N₃SiV₄ in P6₃/mmc, No. 194
functional: DFT (PBEsol)
net spin moment: 0.00 μ_B/atom